{"compound": "Cu2FeI4", "space_group": "I-42m", "method": "r2SCAN+rVV10", "heat of formation [eV per atom]": -0.23}